DFT results

InHI (space group Immm); HSE06; theoretical smallest valence-to-conduction band gap at the same k-point 2.132 eV
ordered Mg0.25Cd0.75Se (space group P-43m); DD-r²SCANH; theoretical smallest valence-to-conduction band gap at the same k-point 2.516 eV